Task: estimate the PBEsol ΔSCF on r2SCAN+rVV10 geometries result for a surface Al atom (bonded to 4 O, and to O of the adsorbate; 2.4 Å below the adsorbate-free surface's top heavy atom) beside reacted atomic O (turned into HO2 (with OH from the slab, on Al)) on amorphous Al2O3 with 7.2 OH per nm² (coverage 0.90 per nm²) (remark: one small patch, and a learned potential made the glass; the surface is metastable, as it has a lower form; other products may be lower).
Answer: aluminum 2p3/2 core-electron binding energy shift (ΔCEBE) from the same level in the substrate 0.64 eV

Task: estimate the RPBE ΔSCF on r2SCAN+rVV10 geometries result for a surface Al atom (bonded to 6 Ru and 4 Al, and to Ru of the adsorbate; level with the adsorbate-free surface's top heavy atom; one of 2 alike) beside reacted (benzene)(1,3-cyclohexadiene)ruthenium (split into C12H13Ru (on Al and Ru) and H (on Ru)) on bare RuAl(110) (coverage 1.00 per nm²) (remark: its lab check passed, but had no case like this; other products may be lower).
Answer: aluminum 2p3/2 core-electron binding energy shift (ΔCEBE) from the same level in the substrate 0.29 eV

Q: What does PBEsol ΔSCF on r2SCAN+rVV10 geometries give for a surface Al atom (bonded to 4 N; 1.8 Å below the surface's top heavy atom; one of 12 alike) of AlN(0001) slab with a mixed top termination of 75% Al–NH$_{2}$ and 25% Al–NH$_{3}$ (remark: its lab check passed, but had no case like this; the slab has an unscreened polarization field; the slab's own field lowers the top's lines by roughly 0.55 eV against the substrate's)?
A: The aluminum 2p3/2 core-electron binding energy shift (ΔCEBE) from the same level in the substrate is -0.35 eV.

Q: What does PBEsol ΔSCF on r2SCAN+rVV10 geometries give for an Al atom (in C2H6AlO3; bonded to 2 C, and to 2 O of the surface) of the adsorbed product of the step O-AlMe2* + O3 → O-AlMe(CH2-OOOH)* (earlier: AlMe3 monomer binds at O-H and loses Me as CH4) on α-cristobalite SiO$_{2}$(101) with 4.9 Q³ silanols/nm² (surface coverage 0.61 nm⁻²) (remark: not checked against measurements; the product may have lower forms)?
A: The Al 2p3/2 chemical shift referenced to Al bonded to 3 C in trimethylaluminum (TMA) vapor is 0.01 eV.